Computed values

rhombohedral Mg2InNbO6 (#146) / r²SCAN / static dielectric constant κ 16.7
orthorhombic CsSmZnTe3 (#63) / r2SCAN and r2SCAN+rVV10 / static dielectric constant κ 11.9
rhombohedral BaMn2(PO4)2 (#148) / r2SCAN+U and HSE06 / static dielectric constant κ 10.5
Na2CuF4 (P21/c) / r2SCAN and HSE06 / static dielectric constant κ 5.7
orthorhombic FeAl2TeO8 (#65) / r2SCAN+U and HSE06 / static dielectric constant κ 13.1
orthorhombic Ba2GeS3F2 (#62) / r²SCAN / static dielectric constant κ 9.2
Li3TaO4 (P2/c) / r²SCAN / static dielectric constant κ 17.4
monoclinic Ba2Hf3O8 (#12) / r²SCAN / static dielectric constant κ 15.6
orthorhombic KNaTe (#62) / r2SCAN and r2SCAN+rVV10 / static dielectric constant κ 7.7
rhombohedral ferric hypophosphite (#148) / r2SCAN+rVV10 and HSE06 / static dielectric constant κ 6.0
rhombohedral cadmium sulphide (#160) / r2SCAN and r2SCAN+rVV10 / static dielectric constant κ 8.8; vs expt.: CdS (wurtzite, P63mc): static permittivity = 8.7 (298 K, clamped)
rhombohedral SrZn(CO3)2 (#148) / r²SCAN / static dielectric constant κ 11.4